PET-OMAD-S (machine-learned potential) predicts that rhombohedral Pt₄Cu₃ (space group R3, #146) has a formation enthalpy of -0.10 eV per atom.
DFT (PBEsol) predicts that hexagonal Ta₄ZnTlC₂ (space group P6̄m2, #187) has a formation enthalpy of -0.37 eV per atom.
DFT (PBEsol) gives monoclinic Ge₆S₂SeTe₃ (space group C2/m, #12) a formation enthalpy of -0.17 eV per atom.
DFT-LDA predicts that orthorhombic Co₆PdNi (space group Pmm2, #25) (remark: doubtful: it includes the strain energy of another functional's geometry) has a formation enthalpy of 0.08 eV per atom.
DFT-LDA predicts that tetragonal Fe₂NiPb (space group P4/mmm, #123) has a formation enthalpy of 0.31 eV per atom.
DFT (PBEsol) gives tetragonal Mo₆InSi (space group P4/mmm, #123) a formation enthalpy of 0.12 eV per atom.
PET-OMat-S (machine-learned potential) predicts that RuNb3 (space group P21/m) has a formation enthalpy of -0.13 eV per atom.
r²SCAN+SOC gives monoclinic La₃Ru₂Sn₃ (space group C2/m, #12) a formation enthalpy of -0.68 eV per atom.
HSE06 hybrid DFT predicts that monoclinic VZnCd₂In₃ (space group C2/m, #12) (remark: doubtful: it includes the strain energy of another functional's geometry) has a formation enthalpy of 0.14 eV per atom.
rSCAN predicts that tetragonal ZrNi₂As₂ (space group I4/mmm, #139) (remark: doubtful: it includes the strain energy of another functional's geometry) has a formation enthalpy of -0.59 eV per atom.
DFT-LDA gives PbHOBr (space group P63mc) (remark: doubtful: it includes the strain energy of another functional's geometry) a formation enthalpy of -1.24 eV per atom.
rev-vdW-DF2 gives trigonal Ta₂MoSe₂Te₄ (space group P3m1, #156) a formation enthalpy of -0.36 eV per atom.
r2SCAN meta-GGA predicts that hexagonal CaPd₃Si₂ (space group P6/mmm, #191) has a formation enthalpy of -0.75 eV per atom.
SCAN+rVV10 gives orthorhombic ordered Mg₀.₂₅Cd₀.₂₅Hg₀.₅S (space group Pmm2, #25) a formation enthalpy of -0.71 eV per atom.
vdW-DF-C09 predicts that hexagonal ordered Cd₀.₅Zn₀.₅S₀.₅Se₀.₅ (space group P6₃mc, #186) has a formation enthalpy of -0.67 eV per atom.
r2SCAN meta-GGA predicts that monoclinic Cu₂PbSeS₂ (space group Cc, #9) has a formation enthalpy of -0.32 eV per atom.